Simulation summary

When the etch step (*O)3Si(OH) + HF(g) + HF(g) → (*O)3SiF + HF(g) + H2O(g) (HF replacing OH, with a second HF as the proton's relay) on amorphous SiO2 with 4.1 OH per nm² (at a site where one Si atom starts bonded to O at 1.59, O at 1.61, O at 1.64, O at 1.65 Å, 1.45 nm² cell) is calculated with transition-state theory on HSE06-D3(BJ)//r2SCAN+rVV10 (remark: r2SCAN+rVV10 missed its lab check on barriers; one patch of a glass that a learned potential made; one site of one small amorphous model; the surface is metastable, as it has a lower form), the log10 of the rate constant (s⁻¹) from the adsorbed state at 25 °C is -11.5, the log10 of the rate constant (s⁻¹) from the adsorbed state at 250 °C is -1.4 and the log10 of the rate constant (s⁻¹) from the adsorbed state at 600 °C is 3.9.